Calculations on VCoO$_4$ (No. 12) with HSE yield a heat of formation of -1.91 eV atom⁻¹.
Calculations on Ni$_4$CoRh$_4$ (No. 139) with r²SCAN (remark: doubtful: it includes the strain energy of another functional's geometry) yield a heat of formation of 0.02 eV atom⁻¹.
With r²SCAN, we obtain for Ni$_2$RhSc$_3$ (No. 123) a heat of formation of -0.68 eV atom⁻¹.
Calculations on Al$_2$GaInB$_2$Sb$_6$ (No. 1) with SevenNet-0 (machine-learned potential) yield a heat of formation of 0.17 eV atom⁻¹.
Calculations on ZrYGe (No. 139) with r2SCAN+SOC yield a heat of formation of -0.80 eV atom⁻¹.
With MACE-MPA-0 (machine-learned potential), we obtain for AgAsO2 (C2) a heat of formation of -0.94 eV atom⁻¹.
Calculations on Li2SnS2Se (Cmc21) with PET-OMAD-S (machine-learned potential) yield a heat of formation of -0.88 eV atom⁻¹.
Calculations on CsICl$_6$ (No. 166) with r²SCAN yield a heat of formation of -0.82 eV atom⁻¹.
Calculations on GaAlAu$_{10}$Ca$_2$ (No. 115) with GGA-PBEsol yield a heat of formation of -0.46 eV atom⁻¹.
Calculations on CuCs$_2$Fr$_2$Br$_3$ (No. 65) with PET-MAD-S 1.6 (machine-learned potential) yield a heat of formation of -1.40 eV atom⁻¹.
Calculations on Rh2In2Sn (P4/mbm) with GGA-PBEsol yield a heat of formation of -0.33 eV atom⁻¹.
Calculations on RhAg$_5$Ir$_8$ (No. 38) with r2SCAN+SOC (remark: doubtful: it includes the strain energy of another functional's geometry) yield a heat of formation of 0.24 eV atom⁻¹.